At the r²SCAN level, SrPdPt2 [R-3m] shows a plasma frequency ωp of 3.25 eV, an RMS Fermi velocity of 3.56 ×10⁵ m/s, a ρ0λ product of 19.0 ×10⁻¹⁶ Ω m², a lowest free-carrier plasma energy of 1.67 eV, a max. plasma freq. of 3.80 eV and a product of bulk resistivity and mean free path (ρ0λ) along the optimal axis of 14.2 ×10⁻¹⁶ Ω m².